Simulation summary

Within GGA-PBEsol, a freestanding sheet of arsenic triselenide (As₂Se₃) (remark: without LO-TO splitting) is found to have an ω_max(Γ) of 263 cm-1.

KSn₂Cl₅ (I4/mcm) was studied in r²SCAN (remark: without LO-TO splitting), where its ω_max(Γ) equals 260 cm-1.

Lu (P63/mmc) (-2.25% uniaxial strain along [0001]) was studied in GGA-PBE (remark: without LO-TO splitting), where its ω_max(Γ) equals 132 cm-1.

TaCr₄CN₄ (P3m1) was studied in MACE-MPA-0 (machine-learned potential) (remark: without LO-TO splitting), where its ω_max(Γ) equals 549 cm-1.

rock salt rubidium hydride (Fm3̄m) (+1.5% biaxial strain in the (001) plane, other dimensions held) was studied in GGA-PBEsol (remark: without LO-TO splitting), where its ω_max(Γ) equals 446 cm-1.

Within PBE+D3, In₂GaSb₃ (P3m1) (remark: without LO-TO splitting) is found to have an ω_max(Γ) of 212 cm-1.

Within optB88-vdW, ordered In₀.₅Ga₀.₅Se₀.₅Te₀.₅ (P6̄m2) (remark: without LO-TO splitting) is found to have an ω_max(Γ) of 259 cm-1.

PtPdSi (F-43m) was studied in LDA (remark: without LO-TO splitting), where its ω_max(Γ) equals 339 cm-1.